Computed values

We ran MS2 on strontium titanium oxide (SrTi2O4) (space group Cmcm) and found that its DOS within ~0.4 eV of EF is 0.393 states/eV per atom.

When MgCuSTe (space group P4/mmm) is calculated with PBEsol+D3(BJ), the DOS within ~0.2 eV of EF is 0.394 states/eV per atom and the mean Fermi velocity ⟨vF⟩ is 5.676 10⁵ m/s.

When cubic perovskite SrNbO3 (space group Pm-3m) (+2% equibiaxial strain in (001)) is calculated with WC, the theoretical E_gap is 0.00 eV.

When intermetallic TaIr (space group Pnma) is calculated with DFT (PBEsol), the compression modulus is 264 GPa.

We ran DFT (PBEsol) on calcium molybdenum oxide (Ca3MoO6) (space group C2/m) and found that its E_f is -2.78 eV atom⁻¹.

We ran HISS on C14H18Ag2Cl4N2 (space group C2/m) (+3% equibiaxial strain in (001)) (remark: doubtful) and found that its conduction-band effective mass is 1.29 m_0.

When cobalt tin fluoride (CoSnF6) (space group I4/m) (NSP calculation) is calculated with vdW-DF-cx, the DOS within ~0.4 eV of EF is 0.607 states/eV per atom.

When Sc3GaO (space group Pm-3m) is calculated with HISS, the average volume per atom is 16.2 A^3/atom.

We ran PET-OMat-S (machine-learned potential) on scheelite-type CaWO4 (+3% equibiaxial strain in (100)) (remark: doubtful: this method may have relaxed the cell to another structure than the given one) and found that its strain energy is -2.713 meV/atom and its ⟨σ∥⟩ (tension positive) is 1.247 GPa.

We ran HSEsol on manganese palladium antimonide (MnPdSb4) (space group P2/m) (parallel spins) and found that its DOS within ~0.4 eV of EF is 0.357 states/eV per atom, its spin polarisation near the Fermi level is 0.58 % and its maximum local spin moment is 3.183 μ_B.

We ran DFT (PBEsol) on tungsten carbide (WC) (space group P4/nmm) (+2.25% equibiaxial strain in (100)) and found that its DOS within ~0.2 eV of EF is 0.480 states/eV per atom, its mean Fermi velocity ⟨vF⟩ is 7.128 10⁵ m/s, its strain energy is 17.74 meV/atom and its ⟨σ∥⟩ (tension positive) is 12.28 GPa.

When indium gold antimonide (InAu2Sb) (space group P-1) is calculated with DFT (PBEsol), the E_f is -0.13 eV atom⁻¹.

We ran hybrid DFT (HSE06) on titanium oxide (Ti2O) (space group P42/mnm) (constrained to the Zr2O lattice) and found that its theoretical E_gap is 0.00 eV.

We ran mTASK on Sn3GeTe4 (space group P2/c) and found that its optical absorption threshold at 10 per micron is 0.960 eV, its reflectivity at 589 nm is 67.81 %, its index of refraction at 589 nm is 4.932, its extinction coefficient at 589 nm is 5.108, its index of refraction at 193 nm is 0.840 and its extinction coefficient at 193 nm is 1.380.

We ran DFT (PBEsol) on intermetallic CaMgCu2Al2 (space group P-3m1) and found that its E_f is -0.20 eV atom⁻¹.

When GeSb4S7 (space group P-3m1) is calculated with vdW-DF3-opt1, the theoretical lowest direct bandgap is 0.253 eV.

We ran r2SCAN+D3(BJ) on Nb2Re2S5Te3 (space group P3m1) and found that its density is 7.375 g/cm^3, its average nearest-neighbor distance is 2.533 Å, its a is 3.379 Å, its unit-cell parameter c is 25.08 Å and its avg. NN distance at the Nb site (6 neighbors) is 2.480 Å.

We ran hybrid DFT (HSE06) on tungsten gallium carbide (W2GaC) (space group R3m) (remark: without LO-TO splitting) and found that its maximum zone-center phonon frequency (no LO-TO splitting) is 693 cm^-1.

When Be6CdHgTe8 (space group F-43m) is calculated with DFT (PBEsol), the lowest optical-branch frequency at the BZ center (negative for an imaginary mode) is 39.89 cm^-1, the optical absorption threshold at 10 per micron is 2.546 eV, the reflectivity at 589 nm is 30.31 %, the index of refraction at 589 nm is 3.440, the extinction coefficient at 589 nm is 0.175 and the index of refraction at 193 nm is 1.282.

We ran DFT (r2SCAN) on PbTiAs2O8 (space group C2/m) (+4.5% biaxial strain in the (010) plane) and found that its strain energy is 15.38 meV/atom and its ⟨σ∥⟩ (tension positive) is 4.001 GPa.

We ran DFT (PBEsol) on GaAl3P3Sb (space group R3m) and found that its single-crystal elastic constant C13 is 40.96 GPa, its single-crystal elastic constant C33 is 145.5 GPa, its single-crystal elastic constant C44 is 36.76 GPa, its Hill-averaged Poisson ratio is 0.269, its empirically estimated Vickers hardness is 6.222 GPa and its longitudinal wave speed cL in a polycrystal is 6.195 km s⁻¹.

We ran HSE12s on HgSbAs (space group P3m1) and found that its DOS within ~0.2 eV of EF is 0.249 states/eV per atom.

We ran hybrid DFT (HSE06) on Zn2Hg2SSe3 (space group P3m1) (+0.8% equibiaxial strain in (0001)) and found that its lattice strain Δd/d0 of the (0001) planes is -0.543 %.

When intermetallic Pd3Ag2 (space group P4/mmm) is calculated with hybrid DFT (HSE06), the theoretical E_gap is 0.00 eV.